crystal; symmetry; system; functional; remark; result
La8Ge5Sb; I-4; neutral La vacancy defect (Vac_La) (9-fold site), 28 atoms/cell; PBEsol; doubtful; near-Fermi-level density of states (DOS, window half-width ≈ 0.4 eV) 0.655 states/eV per atom
Ca2ScO3; Immm; (001) surface, 19.7 Å film; PBEsol; -; calculated energy gap 0.00 eV
palladium telluride (Pd5Te2); C2/m; -; HSE06; doubtful: it includes the strain energy of another functional's geometry; formation enthalpy -0.47 eV/atom
titanium niobium carbide (TiNb5C3); R3; neutral C vacancy defect (Vac_C), 36 atoms/cell; r2SCAN; -; "average outward relaxation of the first-neighbor shell around the defect 0.065 Å; maximum change in position of a host atom 0.097 Å"